First-principles data

crystal	symmetry	system	method	remark	result
La2PtSe	P63/mmc	(11-20) surface, 8.2 Å film	PBEsol	-	WF 3.04 eV
TiCoNi2Al2	-	(010) film, about 12 Å thick (on the ordered crystal's own axes), with Cu for the outermost Al	r2SCAN	-	WF 4.61 eV
HfGeO4	No. 141	Ga(Ge), sublattice concentration 1/8	PBEsol	-	M_tot per cell 1 μB; largest single-site spin moment (m_max) 0.109 μB
Hf3Te2	No. 139	-	rVV10	-	average volume per atom 25.7 Å3/atom
TaPd	P4/nmm	(110) surface, 7.0 Å film	r2SCAN	-	computed band gap Eg 0.00 eV
In6N2P3As	Cm	Sb substituting for As, 1 in 4	r2SCAN	-	substitution energy 0.57 eV
Au2PdHf	No. 59	Hf(Au)⁰, 32-atom host supercell, chemical potentials taken from the elemental phases	HSE06	doubtful: it includes the strain energy of another functional's geometry	defect formation energy 0.91 eV
Pt5PdGe2Si	Amm2	(010) surface, 22.8 Å film	r2SCAN+D3(BJ)	-	average DOS within approximately ±0.2 eV of the Fermi level 0.239 states/eV per atom